Simulation summary

r2SCAN predicts that monoclinic Na2LiCe3S6 [C2/m, monoclinic] has a net spin moment of 0.25 Bohr magnetons per atom. r²SCAN+rVV10 gives rhombohedral Cs3Na3CdCl8 [R-3m, rhombohedral] a m_e* (∥ ab) of 0.51 m_e and a m_e* along c of 0.55 m_e. HSE06 gives SrAg2SnF8 [P2/m] a theoretical min. direct gap of 3.28 eV, a theoretical band gap in the presence of spin-orbit coupling of 3.23 eV and a theoretical SOC-corrected minimum direct gap of 3.23 eV. r2SCAN predicts that CaPt2Si [Pnma] has an enthalpy of formation of -1.03 eV per atom. r2SCAN predicts that tetragonal CuFeCrO4 [P4122, tetragonal] has a mean atomic spin moment of copper including its induced spin density of 0.84 μ_B, a mean atomic spin moment of iron including its induced spin density of 4.59 μ_B and a mean atomic spin moment of chromium including its induced spin density of 2.76 μ_B. r²SCAN+U predicts that BaPuO2 [R-3m] has a DOS at the Fermi level of 0.32 per eV per atom. r2SCAN predicts that RuCuZn [P4/nmm] (remark: metallic, and in good metals electrons carry most of the heat) has a K/G of 2.42, a longitudinal wave speed c_L of 5.20 km/s, a shear wave velocity of 2.68 km/s, a mean sound velocity v_m of 3.01 km/s, a T_D of 382 K and a minimum phonon thermal conductivity of 1.1 W m-1 K-1. r²SCAN+U shifted to the HSE06 gap predicts that tetragonal RbRaUO4 [I4mm, tetragonal] has a long-wavelength limit of the optical refractive index n_∞ of 1.90, an ion-clamped dielectric constant of 3.61, a refractive index at 589 nm of 1.93, a Δn(λ → ∞) of 0.074, an optical anisotropy Δn (589 nm) of 0.076 and a ν_d of 37.